crystal & symmetry & case & experiment & theory & theoretical direct gap E$_{g}$,dir [eV] \\
\hline
lead sulfide (PbS) & P6$_{3}$mc, No. 186 & - & PbS (rocksalt, Fm-3m): smallest direct gap = 0.41 eV (300 K) & LC-ωPBE & 4.770 \\
pyrochlore indium germanate & - & -0.75% biaxial strain in the (111) plane & unstrained In2Ge2O7 (C2/m): band gap = 4.43 eV & SCAN+rVV10 & 2.115 \\